First-principles data

| crystal | symmetry | method | result |
|---|---|---|---|
| ordered Th<sub>3</sub>In<sub>0.5</sub>Al<sub>0.5</sub>C | Fm-3m, cubic | r2SCAN | ρ 9.92 g/cm³; ΔE vs. competing phases 28 meV/atom; atomisation energy per atom 6.02 eV per atom; density of states at the Fermi energy 0.76 per eV per atom |
| MnCrO(PO4) | C2/c | r²SCAN+U | highest magnetic moment on any atom 4.19 μB; μ<sub>0M</sub> 0.26 T; lowest energy among non-FM spin configurations, referenced to FM -87 meV per magnetic atom |
| MnGe<sub>2</sub>F<sub>6</sub> | P4<sub>2</sub>/m, tetragonal | r²SCAN+U | magnetic moment per atom 0.00 μB per atom |
| HfCuAl | Imma | r2SCAN | Fermi-level density of states normalized to its average on the fuller side 0.85; avg. density of states g(E) (fuller side) 0.65 per eV per atom |
| RbPrTe<sub>4</sub> | P4/nbm, tetragonal | PBE | ρ 5.35 g/cm³; ΔE vs. competing phases -1 meV/atom |
| TlLuS<sub>2</sub> | P-3m1, trigonal | HSE06 | volume per atom 25.7 Å3/atom |
| Na2NiGaO4 | P-1 | r²SCAN+U | volume per atom 10.0 Å3/atom |
| Na4CuO2I2 | Fmmm | the learned potential PET-MAD, at its own relaxed structure and not DFT's | MLIP-relaxed volume 23.06 Å3/atom; ML-potential energy of formation for structures optimised with the same potential -1.276 eV per atom; ΔE<sub>MLIP</sub> vs. competing phases (all phases MLIP-relaxed) 77 meV/atom |